Simulation summary

[HISS] Ti3Pt4Si4 in Immm: theoretical bandgap = 0.0 eV
[DFT (PBEsol)] CaCo4Sn6 in I-42m, (001) surface, 13.9 Å film: theoretical bandgap = 0.0 eV
[HSE06+D3(BJ)] monoclinic Hf3TaSe8 in P2/m, 2D sheet, 1 monolayer: theoretical bandgap = 0.0 eV
[HISS] monoclinic PdAu2Zn6 in C2/m: theoretical bandgap = 0.0 eV
[B3PW91] orthorhombic Ag2SiTe3 in Cmc21: theoretical bandgap = 1.6 eV
[HSE06 hybrid DFT] Cr3Pd2 in I4/mmm: theoretical bandgap = 0.0 eV
[HSE06 hybrid DFT] monoclinic Sc3AsS in P21/m: theoretical bandgap = 0.0 eV
[HSE06 hybrid DFT] tetragonal Zr4NiCu in P4/mcc, (101)-oriented surface, 6.0 Å thin film: theoretical bandgap = 0.0 eV